DFT (PBEsol) gives Rb$_{3}$TaTe$_{4}$ (space group I$\bar{4}$3m) ((001)-plane biaxial strain: +2.4%) a volume of 43 Å³/atom.
DFT (PBEsol) predicts that ZnAl$_{2}$GeO$_{6}$ (space group R3) has a volume of 9 Å³/atom.
DFT-LDA predicts that ordered SnSe$_{0.5}$S$_{1.5}$ (space group Pmc2$_{1}$) has a volume of 22 Å³/atom.
vdW-DF2 gives Hg$_{3}$STe$_{2}$ (space group Imm2) a volume of 37 Å³/atom.